DFT results

[r²SCAN] diamond cubic Si [#227], complex of an interstitial nitrogen atom and germanium on a lattice site, spin-polarized, total moment 1 μB at charge state 0 and 0 μB at charge state -1, not the lowest-energy structure but a metastable one at charge state 0 (remark: such values missed their lab check): emission width at 0 K (electron capture at charge 0) = 0.09 eV
[DD-PBE0 on HSE06 geometries] m-ZrO₂, complex of substitutional lanthanum on the zirconium site and substitutional carbon on the oxygen site, charge 0, spin 1/2, on the O site with 4 Zr at a mean 2.21 Å, about C1 symmetry, nucleus: O with 4 Zr at 2.13 to 2.39 Å, 2.63 Å from the atom with the most spin: isotropic ¹⁷O hyperfine coupling a = -10.2 MHz, axial ¹⁷O hyperfine coupling b (A∥ = a + 2b) = -3.91 MHz, quadrupole coupling eQVzz/h of ¹⁷O = -1.31 MHz, net spin on the atom (in its Voronoi cell) = 0.025 electrons